Simulation summary

Si(100)-(2×1) slab with one OH at the same end of every dimer in a row and one H at the opposite end, C atom (bonded to 3 H and Al) of intact adsorbed AlMeCl2, adsorbate coverage of 0.85 per nm²
functional: HSE06 ΔSCF on r2SCAN+rVV10 geometries
remark: its lab check passed, but had no case like this; the surface is metastable, as it has a lower form
EB(C 1s) (adsorbate-free surface E_vac = 0, calibrated to one experimental line): 288.27 eV

AlN(10-10) (clean surface), C atom (in C2H8NSi; bonded to 3 H and N; one of 2 alike) of reacted SiH3(NMe2) (split into C2H8NSi (on Al and N) and H (on Al)), adsorbate coverage of 1.08 per nm²
functional: PBEsol ΔSCF on r2SCAN+rVV10 geometries
remark: its lab check passed, but had no case like this; other products may be lower
EB(C 1s) (adsorbate-free surface E_vac = 0, calibrated to one experimental line): 291.18 eV